First-principles data

Y2SnGe2 (P4/mbm) by r2SCAN meta-GGA => calculated electronic band gap Eg with SOC included 0.00 eV
Ba₁₆Pt₃Ag₅ (Cm) by r2SCAN meta-GGA => calculated electronic band gap Eg with SOC included 0.00 eV
Ca₅Sn₂Bi₆ (Pbam) by r2SCAN+rVV10 => calculated electronic band gap Eg with SOC included 0.07 eV
In₂TiTa₂Se₆ (C2/m) by HSE06 hybrid DFT => calculated electronic band gap Eg with SOC included 0.00 eV
CaCuAuSi₂ (I4̄m2) by r2SCAN meta-GGA => calculated electronic band gap Eg with SOC included 0.00 eV
Pt₂AuTe₃ (P3̄m1) by HSE06 hybrid DFT => calculated electronic band gap Eg with SOC included 0.00 eV
LaNiRhGaSn (P4/nmm) by r2SCAN meta-GGA => calculated electronic band gap Eg with SOC included 0.00 eV
Ca2Eu2BiAsO (I4mm) by r2SCAN+rVV10 => calculated electronic band gap Eg with SOC included 0.00 eV